compound, case, functional, remark, result
tin on the zinc site near the interface of a-Al₂O₃ on a-InGaZn₄O₇, "1.4 Å into the amorphous InGaZn4O7 from interface 2, at a site bonded to 4 O", TASK, one site in one model; the glass itself may hold the carrier; includes a wider rearrangement of the stack; not converged with the cell's size; the same calculation in HSE06 missed its lab check, +2/0 trap level above the valence band edge of amorphous InGaZn₄O₇ 1.56 eV
nitrogen on the oxygen site near the interface of a-HfO₂ on a-InGaZn₄O₇, "0.2 Å into the amorphous InGaZn4O7 from interface 2, at a site bonded to 2 Hf + 1 Zn", TASK, one site in one model; a metastable level in HSE06; the same calculation in HSE06 missed its lab check, +2/+1 trap level above the valence band edge of amorphous InGaZn₄O₇ 1.22 eV